The initial uptake of SiCl4 with no inhibitor on Si(100)-(2×1), with one Cl on each dimer atom versus amorphous SiO2 with 4.1 OH per nm² (precursor at 10 Pa) was studied in transition-state theory on optB88-vdW//r2SCAN+rVV10 (no better than guessing on published processes) (remark: r2SCAN+rVV10 missed its lab check on sticking probabilities; first steps on ideal surfaces, not a film's selectivity; one patch of a glass that a learned potential made; the limits are for a further step that takes 1 s or no time; the reference surface relaxed to a lower form; the slab has a lower form; this approach missed its lab check on selectivity), where its lower limit on log10 of the uptake rate on Cl-terminated Si normalized to that on SiO2 at 400 °C equals -21.2, its lower limit on log10 of the uptake rate on Cl-terminated Si normalized to that on SiO2 at 500 °C equals -20.0, its lower limit on log10 of the uptake rate on Cl-terminated Si normalized to that on SiO2 at 600 °C equals -19.1, its upper bound on log10 of the ratio of the uptake rate on Cl-terminated Si to that on SiO2 at 400 °C equals -19.5, its upper bound on log10 of the ratio of the uptake rate on Cl-terminated Si to that on SiO2 at 500 °C equals -16.9 and its upper bound on log10 of the ratio of the uptake rate on Cl-terminated Si to that on SiO2 at 600 °C equals -14.8.